Calculated properties

With HSE06 on r²SCAN geometries, we obtain for a Zn atom (neighbours O at 1.91, 1.97, 2.02 and 2.15 Å; nearest metal Ga at 2.80 Å; 4.22 Å from the defect) at an O vacancy holding one H (charge 0; as H on metal; the missing O was bonded to 2 Ga and 1 Zn; nearest metals Ga at 1.9 Å, Zn at 2.5 Å, Ga at 2.9 Å, Ga at 3.0 Å and In at 3.6 Å) in am-InGaZnO4 (remark: a learned potential made the glass; this form is never the stable one in HSE06) a s-orbital spin population in the atom's PAW sphere of 0.006 electrons, a p spin population ρ_p inside the atom's PAW sphere of 0.016 electrons and a n_d↑ − n_d↓ in the atom's PAW sphere of 0.019 electrons.